## SrMgNi(PO4)2 (space group No. 2)
r²SCAN+U results
energy lowering from the most stable collinear to a spiral spin structure: 0.0 meV per magnetic atom
spin-spiral rotation angle per unit length: 0 ° per nm
departure from collinearity between the closest mutually rotated neighbouring moments in the spiral: 0.00 degrees

## calcium manganese oxide (Ca2Mn3O8) (space group No. 12)
r²SCAN+U results
energy lowering from the most stable collinear to a spiral spin structure: 0.0 meV per magnetic atom
spin-spiral rotation angle per unit length: 0 ° per nm
departure from collinearity between the closest mutually rotated neighbouring moments in the spiral: 0.00 degrees
fractional lowering of the spin-twist energy by competing exchange: 5 %

## Mn3O4 (space group I41/amd)
r²SCAN+U results
energy lowering from the most stable collinear to a spiral spin structure: 0.0 meV per magnetic atom
spin-spiral rotation angle per unit length: 0 ° per nm
departure from collinearity between the closest mutually rotated neighbouring moments in the spiral: 0.00 degrees
fractional lowering of the spin-twist energy by competing exchange: 20 %

## Mn-Pd compound Mn3Pd5 (space group No. 65)
r2SCAN results
energy lowering from the most stable collinear to a spiral spin structure: 0.0 meV per magnetic atom
spin-spiral rotation angle per unit length: 0 ° per nm
departure from collinearity between the closest mutually rotated neighbouring moments in the spiral: 0.00 degrees
fractional lowering of the spin-twist energy by competing exchange: 5 %